DFT results

Within HSE06, the Vac_{Si} defect in zinc-blende SiGe (F-43m) (ordered alloy, q = +1, S = 1/2, approximately C_3v symmetry) (remark: sensitive to the k-mesh) is found to have a total spin population on the Ge atoms of 0.72 electrons and a total spin population on the Si atoms of 0.28 electrons. Within HSE06, Ge on Si's site next to a vacancy of O in alpha-quartz SiO2 (P3221) (charge +1, spin 1/2, about C1 symmetry) (remark: this charge is never the stable one) is found to have a total spin population on the Ge atoms of 0.65 electrons, a total spin population on the O atoms of 0.33 electrons and a total spin population on the Si atoms of 0.02 electrons.